DFT results

compound, symmetry, case, method, remark, result
AgCo, "R-3m, rhombohedral", "(0001) biaxial strain, ε∥ = +1.6%, ε⊥ = 0", r2SCAN, -, net spin moment 0.9 μB per atom
InGaAlN3, P-4m2, Pmm2 order with 40% unlike pairs, MACE-MPA-0 (machine-learned potential), doubtful: a label or description may not fit the structure that was computed, total energy with respect to the Pmm2 configuration with 60% unlike-atom pairs 0.581 meV per atom
Au6LaSi2, "P4/mmm, tetragonal", -, PBEsol, -, mean atomic volume 18 Å³ per atom
Al2B4As3PSb2, "Cm, monoclinic", uniaxial [010] strain of +1.5%, HSE06, -, "computed direct gap Eg,dir 1.146 eV; hole effective mass mh* harmonically averaged over directions 0.263 m_e; strain energy per atom 2.313 meV per atom; stress along the uniaxial loading direction (positive for tension) 2.749 GPa"
GaRhLa, "P-62m, hexagonal", -, PBEsol, -, a 7.072 Å; cell length c 4.164 Å; crystal density 8.606 g/cm3; average nearest-neighbour interatomic distance 2.784 Å
BaCa5O6, C2/m, -, HSE06, -, shortest center-to-vertex distance in the Ca coordination polyhedron 2.319 Å; distance from Ca to its farthest first-shell neighbor 2.511 Å
Ga2TeS, "P-6m2, hexagonal", "P3m1 ordering, 0% unlike pairs", r²SCAN+D3(BJ), -, total energy with respect to the P-3m1 configuration with 0% unlike-atom pairs -0.453 meV per atom
CoRh3, "Pm-3m, cubic", -, LDA, -, net spin moment 0.0 μB per atom